Computed values

Calculations on Cu(hfac)2 adsorbed on Al/Cu-terminated η2-CuAl(001) (axes b < c < a) (hfac: hexafluoroacetylacetonate) with rev-vdW-DF2 yield a maximum C–C bond distance in the adsorbate of 1.55 Å and a maximum C–F bond distance in the adsorbate of 1.38 Å.
Calculations on Rh(hfac)(CO)2 adsorbed on Rh(100) (hfac: hexafluoroacetylacetonate) with rev-vdW-DF2 yield a maximum C–C bond distance in the adsorbate of 1.53 Å and a maximum C–F bond distance in the adsorbate of 1.36 Å.
With rev-vdW-DF2, we obtain for Ni(dmap)2 adsorbed on Al/Ni-terminated NiAl(110) precovered with 1.8 dmap per nm² (1.64 nm² cell, dmap: 1-dimethylamino-2-propoxide) (remark: the search may have missed a lower arrangement of the layer) a maximum C–C bond distance in the adsorbate of 1.53 Å, a maximum Ni–O bond distance in the adsorbate of 1.85 Å, a C–O bond length in the adsorbate of 1.40 Å, a maximum Ni–N bond distance in the adsorbate of 1.94 Å and a maximum C–N bond distance in the adsorbate of 1.50 Å.
Calculations on Ni(Me-amd)2 adsorbed on Ni/Si-terminated NiSi(111) precovered with 7.8 Ni per nm² (1.54 nm² cell, Me-amd: N,N'-dimethylacetamidinate) with rev-vdW-DF2 (remark: the surface itself rearranges) yield a maximum C–C bond distance in the adsorbate of 1.51 Å.
With rev-vdW-DF2, we obtain for Hf(HCl)CpNCl adsorbed on Hf/N-terminated HfN(100) (remark: some starts fell apart, so it may be short-lived) a maximum C–C bond distance in the adsorbate of 1.57 Å, a maximum Hf–Cl bond distance in the adsorbate of 2.95 Å, a Cl–H bond length in the adsorbate of 1.30 Å and a Hf–N bond length in the adsorbate of 1.91 Å.
Calculations on cyclo[CH(SiCl3)CHCHCHCH](ads) on Ti5Si3(0001), Si/Ti-terminated with rev-vdW-DF2 (remark: the program warned about an electronic state) yield a maximum C–C bond distance in the adsorbate of 1.54 Å.